Simulation summary

| compound | space group | system | theory | remark | result |
|---|---|---|---|---|---|
| MoNbN2 | P-6m2, hexagonal | +1.6% [0001] uniaxial strain | PET-OMat-S (machine-learned potential) | - | energy relative to the unstrained cell 3.134 meV/atom; uniaxial stress, positive in tension 5.930 GPa |
| Co5PdNi | Cm, monoclinic | (001)-plane biaxial strain: +2% | EAM (force field) | - | energy relative to the unstrained cell 4.038 meV/atom; mean in-plane stress, positive in tension 2.516 GPa |
| ideal β-cristobalite germanium oxide | - | (110)-plane biaxial strain: +2% | rigid-ion Morse (force field) | - | energy relative to the unstrained cell 9.002 meV/atom; mean in-plane stress, positive in tension 3.483 GPa |
| w-aluminium nitride | - | (10-10)-plane biaxial strain: +0.8% | PBEsol | - | energy relative to the unstrained cell 1.585 meV/atom; mean in-plane stress, positive in tension 3.134 GPa |
| SnGeO4 | Cmmm, orthorhombic | +0.75% [010] uniaxial strain | rigid-ion Morse (force field) | - | energy relative to the unstrained cell 0.845 meV/atom; uniaxial stress, positive in tension 3.366 GPa |
| HgZn2O3 | R3 | +3.6% biaxial strain in the (0001) plane | vdW-DF-C09 | - | energy relative to the unstrained cell 13.35 meV/atom; mean in-plane stress, positive in tension 4.276 GPa |
| Fe (elemental iron) | I4/mmm, tetragonal | (001)-plane biaxial strain: -1% | MEAM (force field) | - | energy relative to the unstrained cell 3.800 meV/atom; mean in-plane stress, positive in tension -4.341 GPa |
| In5N2As3 | C2, monoclinic | (001)-plane biaxial strain: -1% | PBEsol | - | energy relative to the unstrained cell 1.638 meV/atom; mean in-plane stress, positive in tension -1.182 GPa |
| TaWO4 | P-6m2, hexagonal | (0001)-plane biaxial strain: +0.75% | rVV10 | doubtful | energy relative to the unstrained cell 2.422 meV/atom |
| WMoO6 | - | 2D sheet, -1% in-plane biaxial strain | PBE | - | energy relative to the unstrained cell 3.470 meV/atom; mean in-plane stress, positive in tension -2.781 N/m |
| NbSeI2 | - | sheet, +1.2% biaxial strain in its plane | PBEsol | - | energy relative to the unstrained cell 2.009 meV/atom; mean in-plane stress, positive in tension 0.630 N/m |
| HfTiOs2As2 | Amm2, orthorhombic | (100)-plane biaxial strain: +0.5% | LDA | - | energy relative to the unstrained cell 0.762 meV/atom; mean in-plane stress, positive in tension 1.679 GPa |
| cubic gallium(III) nitride | - | (001)-plane biaxial strain: +1.2% | LDA | - | energy relative to the unstrained cell 2.579 meV/atom; mean in-plane stress, positive in tension 3.022 GPa |
| BiSbTe3 | R3m, rhombohedral | +2.25% [11-20]/[1-100] shear strain | PBE+D3(BJ) | - | energy relative to the unstrained cell 1.560 meV/atom; shear stress 0.670 GPa |
| PbTl2GeTe2 | - | sheet, -1.2% uniaxial strain along a shortest lattice vector | PBEsol | - | energy relative to the unstrained cell 0.733 meV/atom; uniaxial stress, positive in tension -0.625 N/m |
| GaAl2As3 | P3m1, trigonal | (0001)-plane biaxial strain: +1.2% | PBE | - | energy relative to the unstrained cell 3.093 meV/atom; mean in-plane stress, positive in tension 1.726 GPa |
| C49 titanium disilicide | Cmcm, orthorhombic | -2% [010] uniaxial strain | MACE-MPA-0 (machine-learned potential) | - | energy relative to the unstrained cell 3.484 meV/atom; uniaxial stress, positive in tension -3.927 GPa |
| Al2PAs | R3m, rhombohedral | +1% [0001] uniaxial strain, lateral dimensions fixed | GFN1-xTB (tight binding) | - | energy relative to the unstrained cell 0.845 meV/atom; uniaxial stress, positive in tension 1.246 GPa |
| Al2NP | P3m1 | +2.4% biaxial strain in the (0001) plane, other dimensions held | PBEsol | - | energy relative to the unstrained cell 13.48 meV/atom; mean in-plane stress, positive in tension 5.809 GPa |
| In4PAs3 | Pmm2 | -1.2% biaxial strain in the (001) plane | PBEsol | - | energy relative to the unstrained cell 1.944 meV/atom; mean in-plane stress, positive in tension -0.955 GPa |
| Ta5N6 | P63/mcm | +3% biaxial strain in the (10-10) plane | MACE-MPA-0 (machine-learned potential) | - | energy relative to the unstrained cell 34.23 meV/atom; mean in-plane stress, positive in tension 15.94 GPa |
| Mg3CdO4 | Pm-3m, cubic | (001) biaxial strain, ε_∥ = +2%, ε_⊥ = 0 | PBEsol | - | energy relative to the unstrained cell 8.405 meV/atom; mean in-plane stress, positive in tension 6.327 GPa |
| Sc2TiSiO7 | Cm | -0.5% uniaxial strain along [100] | PBEsol | - | energy relative to the unstrained cell 0.225 meV/atom; uniaxial stress, positive in tension -1.051 GPa |
| MnSeTe | P2_1/c, monoclinic | +2.4% [001] uniaxial strain | PET-OMat-S (machine-learned potential) | - | energy relative to the unstrained cell 5.037 meV/atom; uniaxial stress, positive in tension 3.459 GPa |